Simulation summary

the study of doping limits (r2SCAN, against HSE06's band edges) predicts that Ag2SiF6 [C2/m] has a n-type doping limit below the conduction-band bottom of 1.65 eV.
DFT-r2SCAN gives C15b Laves phase MgCu$_{4}$Sn a bulk modulus of 116 GPa.